laurite (ruthenium disulphide) by r2SCAN -> phonon frequency ω of the mode with the highest Raman intensity 369 cm⁻¹, strongest Raman peak area as % of total spectral area 57, scattering efficiency of the strongest Raman line 4500 ×10⁻⁹ per cm per sr, total Raman efficiency S<sub>tot</sub> 7800 ×10⁻⁹ per cm per sr, Tr(ε<sub>∞</sub>)/3 14.44
half-Heusler TaFeSb by r2SCAN -> phonon frequency ω of the mode with the highest Raman intensity 182 cm⁻¹, strongest Raman peak area as % of total spectral area 79, scattering efficiency of the strongest Raman line 6500 ×10⁻⁹ per cm per sr, total Raman efficiency S<sub>tot</sub> 8300 ×10⁻⁹ per cm per sr, Tr(ε<sub>∞</sub>)/3 19.40
Ba4Nb2TeO12 in R3m by r2SCAN -> phonon frequency ω of the mode with the highest Raman intensity 213 cm⁻¹, strongest Raman peak area as % of total spectral area 14, scattering efficiency of the strongest Raman line 220 ×10⁻⁹ per cm per sr, total Raman efficiency S<sub>tot</sub> 1600 ×10⁻⁹ per cm per sr, Tr(ε<sub>∞</sub>)/3 4.33
tungsten sulfoselenide (WSeS) in No. 187 by r2SCAN+rVV10 and r2SCAN -> phonon frequency ω of the mode with the highest Raman intensity 255 cm⁻¹, strongest Raman peak area as % of total spectral area 40, scattering efficiency of the strongest Raman line 1900 ×10⁻⁹ per cm per sr, total Raman efficiency S<sub>tot</sub> 4700 ×10⁻⁹ per cm per sr, Tr(ε<sub>∞</sub>)/3 11.31
Zn<sub>4</sub>SeS<sub>3</sub> in No. 160 by r2SCAN -> phonon frequency ω of the mode with the highest Raman intensity 265 cm⁻¹, strongest Raman peak area as % of total spectral area 29, scattering efficiency of the strongest Raman line 18 ×10⁻⁹ per cm per sr, total Raman efficiency S<sub>tot</sub> 61 ×10⁻⁹ per cm per sr, Tr(ε<sub>∞</sub>)/3 5.67
BaMg<sub>3</sub>TiN<sub>4</sub> in No. 8 by r2SCAN -> phonon frequency ω of the mode with the highest Raman intensity 751 cm⁻¹, strongest Raman peak area as % of total spectral area 16, scattering efficiency of the strongest Raman line 300 ×10⁻⁹ per cm per sr, total Raman efficiency S<sub>tot</sub> 1900 ×10⁻⁹ per cm per sr, Tr(ε<sub>∞</sub>)/3 5.87
omega-zirconium in No. 191 by r2SCAN -> phonon frequency ω of the mode with the highest Raman intensity 137 cm⁻¹
Ru2TiSi in Fm-3m by r2SCAN -> phonon frequency ω of the mode with the highest Raman intensity 266 cm⁻¹, Tr(ε<sub>∞</sub>)/3 25.67
tristrontium silicate (Sr<sub>3</sub>SiO<sub>5</sub>) in No. 130 by r2SCAN -> phonon frequency ω of the mode with the highest Raman intensity 845 cm⁻¹, strongest Raman peak area as % of total spectral area 28, scattering efficiency of the strongest Raman line 33 ×10⁻⁹ per cm per sr, total Raman efficiency S<sub>tot</sub> 120 ×10⁻⁹ per cm per sr, Tr(ε<sub>∞</sub>)/3 3.21
Ag<sub>2</sub>HgSiSeS<sub>3</sub> in No. 8 by r2SCAN -> phonon frequency ω of the mode with the highest Raman intensity 187 cm⁻¹, strongest Raman peak area as % of total spectral area 17, scattering efficiency of the strongest Raman line 1700 ×10⁻⁹ per cm per sr, total Raman efficiency S<sub>tot</sub> 9800 ×10⁻⁹ per cm per sr, Tr(ε<sub>∞</sub>)/3 7.26
RbMgAsO4·6H2O in Pmn21 by r2SCAN+rVV10 and r2SCAN -> phonon frequency ω of the mode with the highest Raman intensity 3295 cm⁻¹, strongest Raman peak area as % of total spectral area 21, scattering efficiency of the strongest Raman line 70 ×10⁻⁹ per cm per sr, total Raman efficiency S<sub>tot</sub> 330 ×10⁻⁹ per cm per sr, Tr(ε<sub>∞</sub>)/3 2.33
Cu2MgSiSeS3 in Cm by r2SCAN -> phonon frequency ω of the mode with the highest Raman intensity 274 cm⁻¹, strongest Raman peak area as % of total spectral area 18, scattering efficiency of the strongest Raman line 780 ×10⁻⁹ per cm per sr, total Raman efficiency S<sub>tot</sub> 4200 ×10⁻⁹ per cm per sr, Tr(ε<sub>∞</sub>)/3 6.32
YCuSe<sub>2</sub> in No. 156 by r2SCAN -> phonon frequency ω of the mode with the highest Raman intensity 185 cm⁻¹, strongest Raman peak area as % of total spectral area 27, scattering efficiency of the strongest Raman line 1600 ×10⁻⁹ per cm per sr, total Raman efficiency S<sub>tot</sub> 6200 ×10⁻⁹ per cm per sr, Tr(ε<sub>∞</sub>)/3 8.57
LaCO in No. 12 by r2SCAN -> phonon frequency ω of the mode with the highest Raman intensity 1921 cm⁻¹, strongest Raman peak area as % of total spectral area 32, scattering efficiency of the strongest Raman line 490 ×10⁻⁹ per cm per sr, total Raman efficiency S<sub>tot</sub> 1500 ×10⁻⁹ per cm per sr, Tr(ε<sub>∞</sub>)/3 4.34
Bi<sub>3</sub>InS<sub>6</sub> in No. 160 by r2SCAN+rVV10 and r2SCAN -> phonon frequency ω of the mode with the highest Raman intensity 277 cm⁻¹, strongest Raman peak area as % of total spectral area 46, scattering efficiency of the strongest Raman line 12000 ×10⁻⁹ per cm per sr, total Raman efficiency S<sub>tot</sub> 27000 ×10⁻⁹ per cm per sr, Tr(ε<sub>∞</sub>)/3 10.45
La<sub>3</sub>InS<sub>6</sub> in No. 36 by r2SCAN+rVV10 and r2SCAN -> phonon frequency ω of the mode with the highest Raman intensity 313 cm⁻¹, strongest Raman peak area as % of total spectral area 11, scattering efficiency of the strongest Raman line 280 ×10⁻⁹ per cm per sr, total Raman efficiency S<sub>tot</sub> 2500 ×10⁻⁹ per cm per sr, Tr(ε<sub>∞</sub>)/3 5.83
Al<sub>5</sub>C<sub>3</sub>N in No. 186 by r2SCAN -> phonon frequency ω of the mode with the highest Raman intensity 892 cm⁻¹, strongest Raman peak area as % of total spectral area 57, scattering efficiency of the strongest Raman line 1000 ×10⁻⁹ per cm per sr, total Raman efficiency S<sub>tot</sub> 1800 ×10⁻⁹ per cm per sr, Tr(ε<sub>∞</sub>)/3 6.48
verneite (Na<sub>2</sub>Ca<sub>3</sub>Al<sub>2</sub>F<sub>14</sub>) by r2SCAN -> phonon frequency ω of the mode with the highest Raman intensity 542 cm⁻¹, strongest Raman peak area as % of total spectral area 25, scattering efficiency of the strongest Raman line 4.8 ×10⁻⁹ per cm per sr, total Raman efficiency S<sub>tot</sub> 19 ×10⁻⁹ per cm per sr, Tr(ε<sub>∞</sub>)/3 1.98
chalcopyrite BeGeP<sub>2</sub> by r2SCAN -> phonon frequency ω of the mode with the highest Raman intensity 334 cm⁻¹, strongest Raman peak area as % of total spectral area 35, scattering efficiency of the strongest Raman line 3900 ×10⁻⁹ per cm per sr, total Raman efficiency S<sub>tot</sub> 11000 ×10⁻⁹ per cm per sr, Tr(ε<sub>∞</sub>)/3 9.57
21H-SiC in P3m1 by r2SCAN -> phonon frequency ω of the mode with the highest Raman intensity 791 cm⁻¹, strongest Raman peak area as % of total spectral area 31, scattering efficiency of the strongest Raman line 46 ×10⁻⁹ per cm per sr, total Raman efficiency S<sub>tot</sub> 150 ×10⁻⁹ per cm per sr, Tr(ε<sub>∞</sub>)/3 6.60 [experimental value: SiC (zincblende, F-43m): electronic permittivity = 6.48]
Mg<sub>2</sub>SnSiN<sub>4</sub> in No. 121 by r2SCAN -> phonon frequency ω of the mode with the highest Raman intensity 623 cm⁻¹, strongest Raman peak area as % of total spectral area 69, scattering efficiency of the strongest Raman line 640 ×10⁻⁹ per cm per sr, total Raman efficiency S<sub>tot</sub> 930 ×10⁻⁹ per cm per sr, Tr(ε<sub>∞</sub>)/3 4.94
YAgW2O8 in C2/m by r2SCAN -> phonon frequency ω of the mode with the highest Raman intensity 938 cm⁻¹, strongest Raman peak area as % of total spectral area 24, scattering efficiency of the strongest Raman line 440 ×10⁻⁹ per cm per sr, total Raman efficiency S<sub>tot</sub> 1800 ×10⁻⁹ per cm per sr, Tr(ε<sub>∞</sub>)/3 4.46
Bi<sub>2</sub>OS<sub>2</sub> in No. 36 by r2SCAN -> phonon frequency ω of the mode with the highest Raman intensity 210 cm⁻¹, strongest Raman peak area as % of total spectral area 17, scattering efficiency of the strongest Raman line 3500 ×10⁻⁹ per cm per sr, total Raman efficiency S<sub>tot</sub> 21000 ×10⁻⁹ per cm per sr, Tr(ε<sub>∞</sub>)/3 9.94
Sr<sub>2</sub>AlO<sub>3</sub>F in No. 129 by r2SCAN -> phonon frequency ω of the mode with the highest Raman intensity 212 cm⁻¹, strongest Raman peak area as % of total spectral area 43, scattering efficiency of the strongest Raman line 20 ×10⁻⁹ per cm per sr, total Raman efficiency S<sub>tot</sub> 46 ×10⁻⁹ per cm per sr, Tr(ε<sub>∞</sub>)/3 3.09